crystal  symmetry  theory  result
monoclinic HS2IO8  No. 14  r²SCAN+rVV10  K0 21 GPa
monoclinic SrVSi2O6  No. 15  r²SCAN+U  MFA critical temperature Tc 173 K; paramagnetic Curie temperature θp -176 K; magnon bandwidth 30 meV; max. magnon speed 12 km/s; minimum spin-wave velocity 2.0 km/s
CsPuVS4  P21/m  r²SCAN+rVV10  DOS at the Fermi level (SOC included) 0.35 per eV per atom
monoclinic Cu2HfTeSe2  No. 12  r2SCAN  average volume per atom 23.1 Å3/atom
C2H5N4O3PZn  C2/c  r²SCAN+rVV10 shifted to the HSE06 gap  long-wavelength limit of the optical refractive index n∞ 1.67; ε_inf 2.79; n(589 nm) 1.70; birefringence in the long-wavelength limit 0.339; 589 nm birefringence 0.367; Abbe number Vd 39
orthorhombic TiGeO4  No. 65  r2SCAN  splitting of the top two valence bands 0.63 eV
tetragonal Ti-Ru-Rh compound TiRuRh6  No. 123  r2SCAN  interband part of Im ε(ω) at a photon energy of 0.5 eV 138; interband part of Im ε(ω) at a photon energy of 0.75 eV 115; interband part of Im ε(ω) at a photon energy of 1 eV 75; interband part of Im ε(ω) at a photon energy of 1.25 eV 60; interband part of Im ε(ω) at a photon energy of 1.5 eV 55; interband part of Im ε(ω) at a photon energy of 2 eV 48
tetragonal Rb2NaTiOF5  No. 107  r2SCAN  Rb 4p orbital occupancy per atom 6.0; centroid of the occupied Rb 4p PDOS (E_VBM = 0) -7.70 eV; Ti 3d orbital occupancy per atom 1.9; centroid of the occupied Ti 3d PDOS (E_VBM = 0) -2.44 eV; O 2p orbital occupancy per atom 4.8; centroid of the occupied O 2p PDOS (E_VBM = 0) -0.38 eV